An O atom (bonded to 1 In, 1 Ga and 2 Zn at 1.84 to 2.16 Å) in a-InGaZnO₄ (low density, 5.53 g/cc) (pristine, quenched model 6) was studied in HSE06 on r²SCAN geometries (remark: such values missed their lab check; a learned potential made the glass), where its C_Q (e²qQ/h) of ¹⁷O equals -3.76 MHz.